* clean Mo(110) surface, band of the bend of CH bonded to two C and two Mo (mixed with the bend of CH bonded to two C and Mo; C-C stretch of CH bonded to two C and Mo; the 3rd highest in wavenumber of 5 such; one mode per cell) at the reacting site after the step C5H5* → C5H4* + H* (earlier: Cp is adsorbed alone), supercell cross-section 1.1 nm²: rev-vdW-DF2 (remark: such values missed their lab check in r2SCAN+rVV10; the product may have lower forms) vibrational frequency in the harmonic approximation 977 cm^-1
* gaseous CFClBr, name: bromochlorofluoromethyl radical: binary-encounter-Bethe (BEB) theory on G0W0 levels//ωB97X-D3(BJ) (remark: not checked against measurements) Maxwell-averaged electron ionisation rate coefficient ⟨σv⟩ at Te = 2 eV 2.1e-16 m³/s, Maxwell-averaged electron ionisation rate coefficient ⟨σv⟩ at Te = 3 eV 1.8e-15 m³/s, Maxwell-averaged electron ionisation rate coefficient ⟨σv⟩ at Te = 5 eV 1.2e-14 m³/s, Maxwell-averaged electron ionisation rate coefficient ⟨σv⟩ at Te = 10 eV 6.7e-14 m³/s